Crystal	Method	Remark	Minimum energy thermochemically required for the reaction at 0 K [eV]
the gas-phase ion-pair formation e⁻ + ZrCpH2 → ZrH2⁺ + Cp⁻ + e⁻	r2SCAN-D4//ωB97X-D3(BJ)	not checked against measurements	9.92